Simulation summary

| Crystal | Symmetry | Case | Theory | Effective mass of electrons [m_0] |
|---|---|---|---|---|
| monoclinic dibarium trisilicate (Ba₂Si₃O₈) | P2₁, no. 4 | +1.5% equibiaxial strain in (001), other strain components zero | PBEsol+D3(BJ) | 0.44 |
| cubic AgTlGeF₆ | F4̄3m, no. 216 | - | DFT (PBEsol) | 0.88 |